DFT results

- W2C [P-31m], oxygen trapped by the tungsten vacancy, O next to 3 W and 1 C: r²SCAN+rVV10 on rescaled r²SCAN geometries (remark: not checked against measurements) binding energy of interstitial O to the vacancy (positive if they attract, without zero-point energy) 1.38 eV, binding energy of interstitial O to the vacancy (positive if they attract, with zero-point energy from r2SCAN) 1.39 eV